* the reaction IrCl(CO)3* → Ir(CO)3* + Cl* on Si-terminated IrSi(011) (axes b < a < c) precovered with 7.6 I per nm², 1.57 nm² cell: rev-vdW-DF2 (remark: this method missed its lab check on clean surfaces' barriers; the saddle has no imaginary mode on a rigid slab; the layer rearranges into a higher form than its reference, and a lower one may exist) activation energy from the adsorbed reactant 2.23 eV, energy of the activated complex relative to the reactant in the gas phase 1.65 eV
* surface reaction MoO₂Cl₂_ads → MoOCl₂_ads + O_ads on Mo(110) with 3.6 × 10¹⁴ cm⁻² of preadsorbed CH₃, supercell area of 1.12 nm²: RPBE//rev-vdW-DF2 activation energy from the adsorbed reactant 0.02 eV
* CH₃CH(CH₂)NC(CH₃)NC(CH₃)CH₃(ads) → CH₃C(CH₃)NC(CH₃)NCH(CH₂)CH₂(ads) + H(ads) on Al-terminated NiAl(100): optB88-vdW//rev-vdW-DF2 (remark: the same calculation in rev-vdW-DF2 missed its lab check) activation energy from the adsorbed reactant 1.20 eV
* the reaction H2* → 2 H* on Ru(10-15) precovered with 1.2 cymene per nm², 1.69 nm² cell, cymene: p-cymene: RPBE//rev-vdW-DF2 (remark: an adsorbed state may be short-lived; it may split as it lands) activation energy from the adsorbed reactant 0.03 eV
* SiH₂I₂(ads) → SiHI₂(ads) + H(ads) on Si-terminated Mo₅Si₃(110): RPBE//rev-vdW-DF2 (remark: it probably has a faster way to split; further bonds break past the saddle) activation energy from the adsorbed reactant 0.88 eV, energy of the activated complex relative to the reactant in the gas phase 0.35 eV
* decomposition of chemisorbed or physisorbed CH₃N(CH₃)CH₂CH₂N to surface-bound CH₃N(CH₂)CH₂CH₂N and H on Co/Si-terminated CoSi₂(110): RPBE//rev-vdW-DF2 activation energy from the adsorbed reactant 1.00 eV
* reaction Rh(acac)(cod)* → Rh(cyclo[CH2CH2CHCHCH2CHCHCH])(acac)* + H* on Rh(111) precovered with 5.7 CO per nm², 1.57 nm² cell, acac: acetylacetonate, cod: 1,5-cyclooctadiene: r²SCAN+rVV10//rev-vdW-DF2 (remark: the same calculation in rev-vdW-DF2 missed its lab check on clean surfaces' barriers; the slab's lower magnetic state isn't used) activation energy from the adsorbed reactant 0.70 eV, ΔΔE_TS (covered − clean, each vs. gas phase) -0.38 eV
* elementary step CH₃CH(CH₃)NC(CH₂)NC(CH₃)CH₃* → CH₃CH(CH₃)NC(CH₂)NC(CH₂)CH₃* + H* on the Al/Cu-terminated η2-CuAl(001) surface, with cell axes ordered b < c < a: r²SCAN+rVV10//rev-vdW-DF2 (remark: the same calculation in rev-vdW-DF2 missed its lab check; the barrier may be far too high, as the path may not begin at the reactant's lowest pose) activation energy from the adsorbed reactant 0.88 eV
* reaction Hf(N(CH3)2)3(NH3)* → Hf(N(CH3)2)3(NH2)* + H* on Hf/N-terminated HfN(100): RPBE//rev-vdW-DF2 (remark: the barrier may be too low, as DFT didn't follow the whole path) activation energy from the adsorbed reactant 0.36 eV
* decomposition of SiBr₂I* into SiBrI* and Br* over the Mo/Si-terminated (110) facet of MoSi₂ in its tetragonal phase: rev-vdW-DF2 (remark: this method missed its lab check) activation energy from the adsorbed reactant 0.07 eV
* scission of surface-bound Si(CH₃)₃ into surface-bound Si(CH₃)₂ and CH₃ on Co(0001): r²SCAN+rVV10//rev-vdW-DF2 (remark: the same calculation in rev-vdW-DF2 missed its lab check) activation energy from the adsorbed reactant 0.48 eV
* CF₄(a) → CF₃(a) + F(a) on the Pt(111) facet: r²SCAN+rVV10//rev-vdW-DF2 (remark: the same calculation in rev-vdW-DF2 missed its lab check; may include the slab's own magnetism; the program warned about an electronic state) activation energy from the adsorbed reactant 2.42 eV, energy of the activated complex relative to the reactant in the gas phase 2.16 eV
* the reaction Ti(N(CH3)2)3(Cp)* → Ti(N(CH3)2)2(Cp)* + N(CH3)2* on Si-terminated C54-TiSi2(111) precovered with 8.8 Si per nm², 1.82 nm² cell: RPBE//rev-vdW-DF2 (remark: the surface itself rearranges; the search may have missed a lower arrangement of the layer; the reactant is unbound in this method, so this means little) activation energy from the adsorbed reactant 0.65 eV
* the reaction Cu(P(CH3)3)(acac)* → Cu(CH3C(O)CHC(CH2)O)(P(CH3)3)* + H* on Al-terminated θ-CuAl2(001) precovered with 5.5 CH3 per nm², 1.83 nm² cell, acac: acetylacetonate: r²SCAN+rVV10//rev-vdW-DF2 (remark: the same calculation in rev-vdW-DF2 missed its lab check on clean surfaces' barriers; the surface itself rearranges; the layer rearranges into a higher form than its reference, and a lower one may exist; it may split as it lands) activation energy from the adsorbed reactant 1.54 eV
* reaction Ir(Me-amd)(CO)2* → Ir(CO)2* + Me-amd* on Ir(111) precovered with 5.6 CO per nm², 1.61 nm² cell, Me-amd: N,N'-dimethylacetamidinate: optB88-vdW//rev-vdW-DF2 (remark: the same calculation in rev-vdW-DF2 missed its lab check on clean surfaces' barriers; a lower path may have been missed; DFT didn't follow the whole path) activation energy from the adsorbed reactant 0.84 eV, energy of the activated complex relative to the reactant in the gas phase -1.69 eV
* CH₂CHCCH(ads) → CH₂CHCC(ads) + H(ads) on Al-terminated Ni₂Al₃(101̄1): r²SCAN+rVV10//rev-vdW-DF2 (remark: the same calculation in rev-vdW-DF2 missed its lab check) activation energy from the adsorbed reactant 1.61 eV, energy of the activated complex relative to the reactant in the gas phase -2.32 eV